Simulation summary

Task: estimate the GFN1-xTB (tight binding) result for monoclinic Ga8P7Sb [No. 8] (+4.5% [010] uniaxial strain, lateral dimensions fixed).
Answer: energy relative to the unstrained cell 15.79 meV/atom and uniaxial stress, positive in tension 4.606 GPa

Q: What does r²SCAN give for vacancy-ordered double perovskite Cs2PtI6 (biaxially strained by +2.4% in the (111) plane, cell otherwise fixed)?
A: The energy relative to the unstrained cell is 3.473 meV/atom and the mean in-plane stress, positive in tension is 0.491 GPa.

Q: What does SCAN give for hexagonal ZnS (-1% (0001) biaxial strain)?
A: The energy relative to the unstrained cell is 2.485 meV/atom and the mean in-plane stress, positive in tension is -1.734 GPa.

Task: estimate the vdW-DF-cx result for monoclinic Mg4SSe3 [No. 6] (uniaxial [001] strain of -3.6%).
Answer: energy relative to the unstrained cell 4.310 meV/atom and uniaxial stress, positive in tension -1.374 GPa

Task: estimate the PET-OMat-S (machine-learned potential) result for monoclinic TiSiC2 [No. 8] (biaxially strained by +2.4% in the (001) plane, cell otherwise fixed).
Answer: energy relative to the unstrained cell 16.78 meV/atom and mean in-plane stress, positive in tension 8.973 GPa

Q: What does PET-MAD-S 1.6 (machine-learned potential) give for a two-dimensional (2D) nanosheet of GeSb2S4 (both in-plane lattice constants changed by -1%)?
A: The energy relative to the unstrained cell is 1.070 meV/atom and the mean in-plane stress, positive in tension is -0.979 N/m.

Q: What does r²SCAN give for triclinic SnSiGeO6 [No. 1] (-4.5% (001) biaxial strain)?
A: The energy relative to the unstrained cell is 11.95 meV/atom and the mean in-plane stress, positive in tension is -3.179 GPa.

Task: estimate the Vashishta (force field) result for 3C-SiC [F-43m] (-1.5% uniaxial strain along [110]).
Answer: energy relative to the unstrained cell 2.489 meV/atom and uniaxial stress, positive in tension -5.157 GPa

Task: estimate the PBEsol result for Nb4AsP3 [C2] (+1.6% biaxial strain in the (001) plane).
Answer: energy relative to the unstrained cell 10.63 meV/atom and mean in-plane stress, positive in tension 6.629 GPa

Q: What does CHGNet 0.3.0 (machine-learned potential) give for rhombohedral indium gallium zinc oxide InGaZnO4 [No. 160] (-1% (0001) biaxial strain)?
A: The energy relative to the unstrained cell is 1.644 meV/atom and the mean in-plane stress, positive in tension is -2.128 GPa.

Q: What does PET-OMat-S (machine-learned potential) give for rhombohedral Li4AgInSn2 intermetallic [No. 166] (uniaxial [11-20] strain of +1.5%)?
A: The energy relative to the unstrained cell is 0.371 meV/atom and the uniaxial stress, positive in tension is 0.478 GPa.

Q: What does SevenNet-0 (machine-learned potential) give for monoclinic Ag2NiSn intermetallic [No. 6] (+2.4% (001) biaxial strain)?
A: The energy relative to the unstrained cell is 3.884 meV/atom and the mean in-plane stress, positive in tension is 1.443 GPa.